Computed values

With r2SCAN, we obtain for Al3Sc (L12, Cu3Au structure type), Σ5 (310)[001] symmetric tilt GB, P on Sc site (most stable site, solute coverage of 1 atom per 1.06 nm²) a closest P-Al separation at the solute atom of 2.40 Å, a closest P-Sc separation at the solute atom of 2.62 Å, a Bader charge on the P solute atom of -2.38 e and a Voronoi cell volume of the P solute of 16.9 Å^3. Calculations on P substituting for Cu at the (112)[1-10] symmetric tilt grain boundary in θ-CuAl2 (most stable site, one solute atom per 0.83 nm²) with r2SCAN yield a closest P-Al separation at the solute atom of 2.37 Å, a closest P-Cu separation at the solute atom of 2.42 Å and a Voronoi cell volume of the P solute of 14.7 Å^3.